zinc-blende AlAs [F-43m], -3% biaxial strain in the (001) plane / GW (G0W0 from PBE) / calculated bandgap energy: 1.81 eV [experimental value: unstrained AlAs (F-43m): band gap 2.15 eV (300 K)]
Cd₃PbSe₂Te₂ [Fmm2, no. 42] / PET-OMat-S (machine-learned potential) (remark: without LO-TO splitting) / highest Γ-point phonon frequency: 164 cm^-1
Y3IrO [R-3c] / SevenNet-0 (machine-learned potential) (remark: without LO-TO splitting) / highest Γ-point phonon frequency: 283 cm^-1
Mg3Pt2Ga4 [C2/m] / SevenNet-0 (machine-learned potential) / enthalpy of formation: -0.56 eV atom⁻¹
La₂SiBr₂ [P3̄m1, no. 164] / HSE06+D3(BJ) / calculated bandgap energy: 0.55 eV
Li4AlGa3O8 [P1] / r²SCAN+rVV10 (remark: doubtful: it includes the strain energy of another functional's geometry) / enthalpy of formation: -2.46 eV atom⁻¹
ZnSc₄As₄S [R3m, no. 160], -1.5% uniaxial strain along [11-20], other dimensions held / MACE-MPA-0+D3(BJ) (machine-learned potential) / strain energy: 1.032 meV atom⁻¹ / uniaxial stress σ (positive in tension): -0.899 GPa
Sc₄Zr₂Al₂SiC [I4/mmm, no. 139], -2.4% uniaxial strain along [100] / r2SCAN / calculated bandgap energy: 0.00 eV
MgLa₂CoCd [P4/mmm, no. 123] / PBEsol / enthalpy of formation: -0.16 eV atom⁻¹
VCo₂Ge [Fm3̄m, no. 225] / HSE06 / N(E) within ~0.2 eV of EF: 0.310 states/eV per atom / spin polarization near EF: 100 % / C13: 181.1 GPa / C33: 277.2 GPa / C44: 37.43 GPa / maximum site-projected spin moment: 1.355 μ_B
Mn₅B₆ [Cmmm, no. 65], no spin / r²SCAN+rVV10 / N(E) within ~0.4 eV of EF: 0.948 states/eV per atom
FeRhCu [P4/nmm] / MACE-MPA-0 (machine-learned potential) / bulk modulus B0: 149 GPa